DFT results

At the GGA-PBEsol level, Ba5Bi2O2 in C2/m shows a calculated bandgap of 0.9 eV.
At the GGA-PBEsol level, the AlCu5Ni6(001) surface in Immm (d_slab = 16.0 Å) shows an electron work function of 4.9 eV.
At the revTPSS level, an atomically thin sheet of ClCr2ISe2 in Pmm2 (1L) shows a net magnetic moment μ of 1.0 Bohr magnetons per atom.
According to r²SCAN, LaO4W in C2/c has a density of 7.850 g/cm^3, a mean nearest-neighbor separation of 1.993 Å, a unit-cell parameter a of 6.996 Å, a b-axis lattice constant of 11.62 Å, a c-axis length of 5.122 Å and an angle β between the conventional lattice vectors a and c of 128.2 degrees.
According to HLE17, IrLaNSi in P4/nmm has a near-Fermi-level density of states (DOS, window half-width ≈ 0.4 eV) of 0.797 states/eV per atom.
At the BEEF-vdW level, the GaNiPtSc(11-20) surface in P-6m2 (d_slab = 8.3 Å) shows a near-Fermi-level density of states (DOS, window half-width ≈ 0.2 eV) of 0.642 states/eV per atom.
According to SOGGA, CuInS5Zn3 in P1 has a calculated width of the largest electronic gap close to EF of 0.875 eV and a calculated HOMO-LUMO energy gap ΔEHL of 0.875 eV.
According to MACE-MPA-0 (machine-learned potential), the (110) surface of Mn2FeGa in F-43m (6.0 Å film) has a surface formation energy of 1.9 J/m2.
According to RS-DDH, a Sb atom occupying a Se lattice site in BiKSeTe in R3m (site fraction 1/7) has a calculated width of the largest electronic gap close to EF of 0.925 eV, a net spin magnetisation per cell of 1 μB and a maximum atom-resolved spin moment of 0.286 μB.
According to r²SCAN, the Ca2CuMg2(11-20) surface in R-3m (d_slab = 7.8 Å) has a near-Fermi-level density of states (DOS, window half-width ≈ 0.2 eV) of 0.786 states/eV per atom.
According to GGA-PBEsol, a neutral La-site vacancy in Ge3La2MnRh4 in P-4m2 (30-atom supercell, referenced to the pure elements) (remark: not the ground state) has a ΔEf of 4.3 eV.
According to GGA-PBEsol, the B2LaRu2(010) surface in Fddd (d_slab = 9.1 Å) has a surface formation energy of 2.1 J/m2.
At the GGA-PBEsol level, a Pd atom occupying a Cu lattice site in CuPZr2 in Amm2 (site fraction 1/7) (remark: doubtful: it relaxed to a cell whose proportions differ from the given one's by over 8%) shows a near-Fermi-level density of states (DOS, window half-width ≈ 0.4 eV) of 0.654 states/eV per atom.
At the r²SCAN level, a neutral N vacancy (site 8 of 8) in Hf3Zr4TiN8 in Cm (48-atom cell) shows a near-Fermi-level density of states (DOS, window half-width ≈ 0.4 eV) of 0.333 states/eV per atom.
According to HISS, an atomically thin sheet of neptunium(III) iodide in Cmcm (1L) has a calculated bandgap of 3.2 eV.
According to GGA-PBEsol, PtAu8 in I4/mmm has an elastic stiffness constant C33 of 208.9 GPa, an elastic stiffness constant C44 of 42.81 GPa, a Poisson's ratio (Hill) of 0.426, a longitudinal sound velocity vl (polycrystalline) of 3.393 km s⁻¹, a speed of sound (shear waves, polycrystal) of 1.220 km s⁻¹ and a Debye temperature from elastic wave velocities of 161.3 K.
According to HSE06, a neutral Bi-on-Te antisite (site 2 of 2) in Ag5BiTe6 in C2/m (36-atom cell) (remark: doubtful: the cells may differ in a second way, such as a distortion that only some of them made, so their differences needn't come from the stated change) has a near-Fermi-level density of states (DOS, window half-width ≈ 0.4 eV) of 0.415 states/eV per atom.
According to HSE06, an As atom occupying an O lattice site (next to 4 La) in pyrochlore lanthanum stannate (site fraction 1/28) (remark: doubtful: it includes the strain energy of another functional's geometry) has an energy of substitution of 11.9 eV.
At the GGA-PBEsol level, LaMgPd2Zn in I-4m2 shows a volume of 20 Å³ per atom.
According to r²SCAN, MgNiSi in P4/nmm has a unit-cell parameter a of 3.861 Å and a c-axis length of 5.990 Å.
According to r²SCAN, GaAlBAs3 in Cm has a formation enthalpy of -0.3 eV per atom.
According to vdW-DF2, the Cd3HgS3Se(010) surface in Cm (d_slab = 10.4 Å) has an EA of 5.0 eV.
According to PET-OMat-S (machine-learned potential), Pd2S2Y7 in Imm2 has a formation enthalpy of -1.0 eV per atom.
According to HSE06, a Hg atom occupying a Cu lattice site in CaCu2O4 in Pmna (site fraction 1/8) has a calculated width of the largest electronic gap close to EF of 1.589 eV, a calculated HOMO-LUMO energy gap ΔEHL of 1.589 eV, a net spin magnetisation per cell of 1 μB and a maximum atom-resolved spin moment of 0.235 μB.